Task: estimate the r2SCAN result for the (100) surface of BaLaF5 (C2/c).
Answer: surface energy 0.5 J/m²

Q: What does r²SCAN+rVV10 give for Bi₂LaO₄Cl (P4/mmm)?
A: The lattice thermal conductivity along a at 300 K by the Boltzmann equation in r2SCAN is 8.73 W/(m K), the lattice thermal conductivity along b at 300 K by the Boltzmann equation in r2SCAN is 8.73 W/(m K), the lattice thermal conductivity along c at 300 K by the Boltzmann equation in r2SCAN is 1.38 W/(m K), the free path beyond which half of the heat is carried at 300 K by the Boltzmann equation in r2SCAN is 23.9 nm, the mean lattice thermal conductivity with one isotope of each element at 300 K by the Boltzmann equation in r2SCAN is 6.30 W/(m K) and the share of the heat-carrying phonons' scattering that is by four-phonon collisions at 300 K by the Boltzmann equation in r2SCAN is 9.8 %.

Q: What does PBEsol give for Ti₄N₅ (I4/m)?
A: The resistivity at 300 K of a square wire 8 nm wide is 52.7 μΩ cm.

Q: What does r2SCAN give for IrTl₂F₆ (P3̄m1)?
A: The largest atomic moment is 0.52 μB, the magnetisation is 0.00 T and the lead of parallel spins over the best other order is -2 meV per magnetic atom.

Q: What does r²SCAN with the gap of HSE06, with independent particles give for trirutile Ta₂CrO₆ (P4₂/mnm)?
A: The film's extinction coefficient k at 248 nm is 0.27 and the film's refractive index n at 248 nm is 2.51.

Task: estimate the r²SCAN+rVV10 result for Hg₄MgSe₅ (I4̄m2).
Answer: bulk modulus 50 GPa

Task: estimate the r2SCAN result for the (130) surface of MnIrBr6 (C2/m).
Answer: surface energy 0.0 J/m²

Task: estimate the r²SCAN+rVV10 result for Sc₅As₂Se₄ (C2/m).
Answer: resistivity times mean free path 31.8 10⁻¹⁶ Ω m², resistivity times mean free path, along the best axis 27.2 10⁻¹⁶ Ω m², resistivity times mean free path, along the worst axis 35.8 10⁻¹⁶ Ω m² and spin polarisation of the current, negative for the minority spin 0.00 %

Q: What does r²SCAN+rVV10 give for Al₄RhSr (Pmma)?
A: The ratio of the second-greatest to the greatest of the three principal plasma energies is 0.88, the share of sunlight that a flat surface absorbs is 46 %, the transmittance of daylight through a film 10 nm thick is 18 %, the plasmonic quality −ε1/ε2 at 633 nm is 0.00, the reflectance at 633 nm is 56 % and the contrast of the reflectance between polarisations at 633 nm is 6 points.

Task: estimate the r2SCAN result for CuPd₅P (P4/mmm).
Answer: formation energy -0.3 eV per atom

Q: What does r²SCAN+rVV10 give for cubic BiRb₃(1 1 0) (Fm3̄m)?
A: The surface energy is 0.3 J/m².

Q: What does r2SCAN give for half-Heusler MnCoSb (F-43m)?
A: The formation energy is -0.1 eV per atom.

Task: estimate the HSE06 with spin-orbit coupling where it matters, at 300 K result for Zn₂SrAs₂ (P3̄m1).
Answer: density-of-states mass of the holes in HSE06 0.29 mₑ

Q: What does HSE06 give for Be₂ZnSe₃ (Cc)?
A: The calculated least direct gap is 3.82 eV, the calculated band gap with spin-orbit coupling is 3.39 eV, the density is 4.69 g/cm³ and the energy above competing phases is 18 meV/atom.

Task: estimate the r2SCAN result for AuCo₂Tm₅ (I4/mcm) (remark: 4f moments left out).
Answer: magnetic moment 0.0 μB per atom

Q: What does r2SCAN give for ZrBaO₃ (I4/mcm)?
A: The formation energy is -3.6 eV per atom.
When ZrBaO3 (Pm-3m) is measured, the formation enthalpy is -1779.5 kJ/mol (298 K).

Q: What does r²SCAN+rVV10 give for SnCdCuAgSe₄ (I4̄)?
A: The shear modulus is 16 GPa and the Young's modulus is 44 GPa.

Task: estimate the HSE06 result for α-quartz-type FePO₄.
Answer: calculated least direct gap 4.22 eV

Q: What does r2SCAN give for La₂C₃N₆ (R3̄c) (temperature: 300)?
A: The lattice thermal conductivity in its best direction at 300 K by the Boltzmann equation in r2SCAN is 2.10 W/(m K), the mean lattice thermal conductivity with one isotope of each element at 300 K by the Boltzmann equation in r2SCAN is 1.37 W/(m K), the share of the heat-carrying phonons' scattering that is by four-phonon collisions at 300 K by the Boltzmann equation in r2SCAN is 48.0 %, the free path beyond which half of the heat is carried at 300 K by the Boltzmann equation in r2SCAN is 7.9 nm, the lattice thermal conductivity along a at 300 K by the Boltzmann equation in r2SCAN is 1.01 W/(m K) and the lattice thermal conductivity along b at 300 K by the Boltzmann equation in r2SCAN is 1.01 W/(m K).

Task: estimate the r2SCAN result for Mn₇F₁₆(011̄2) (R3̄).
Answer: surface energy 0.5 J/m²

Q: What does r²SCAN+U give for double perovskite CrFeLa₂O₆ (P2₁/c)?
A: The volume is 12 Å³ per atom.

Q: What does r2SCAN give for half-Heusler PtYSb(1 0 0) (remark: may be polar)?
A: The surface energy is 1.3 J/m².

Q: What does r²SCAN+rVV10 give for the (001) surface of Sn4TeS3 (P-1)?
A: The ionization energy is 4.4 eV.

Task: estimate the r2SCAN result for Tl₂Cs₄O(011̄2) (R3̄m).
Answer: surface energy 0.1 J/m²

Task: estimate the r2SCAN result for Lu₃BO₆(1 1 1) (Cmc2₁).
Answer: surface energy 1.2 J/m²

Q: What does r2SCAN give for BaCu2O2 (I41/amd)?
A: The lattice thermal conductivity along a at 300 K by the Boltzmann equation in r2SCAN is 3.21 W/(m K), the lattice thermal conductivity along b at 300 K by the Boltzmann equation in r2SCAN is 3.21 W/(m K), the lattice thermal conductivity along c at 300 K by the Boltzmann equation in r2SCAN is 2.28 W/(m K), the free path beyond which half of the heat is carried at 300 K by the Boltzmann equation in r2SCAN is 11.2 nm, the mean lattice thermal conductivity with one isotope of each element at 300 K by the Boltzmann equation in r2SCAN is 2.92 W/(m K) and the share of the heat-carrying phonons' scattering that is by four-phonon collisions at 300 K by the Boltzmann equation in r2SCAN is 14.7 %.

Task: estimate the r²SCAN+rVV10 result for a (1 0 3) slab of cyclododecasulfur (S).
Answer: surface energy 0.1 J/m²

Task: estimate the HSE06+D3 result for SnIn₂ZnSb₄ (I4̄2m).
Answer: calculated band gap 0.6 eV

Task: estimate the r2SCAN result for rocksalt InTe.
Answer: logarithmic mean energy of the phonons that couple in r2SCAN 8.2 meV, London penetration depth without defects in r2SCAN 40 nm, coherence length without defects in r2SCAN 240 nm, spread of the superconducting gap over the Fermi surface in r2SCAN 28 % and product of λ and the phonons' mean square energy in r2SCAN 70 meV²

Task: estimate the r2SCAN result for SnLi₂S₃ (Cc).
Answer: shear modulus 16 GPa and Young's modulus 41 GPa

Task: estimate the r²SCAN+rVV10 with the gap of HSE06, with independent particles result for In₂GeTe₄ (I4̄).
Answer: highest principal long-wave refractive index 3.26 and energy of the single oscillator that stands for its dispersion 3.0 eV

Q: What does r²SCANh give for ZnBeSi₂P₄ (I4̄)?
A: The electronic permittivity is 8.67, the lowest optical vibration at Γ is 143 cm⁻¹ and the highest vibration at Γ, with the longitudinal shift is 582 cm⁻¹.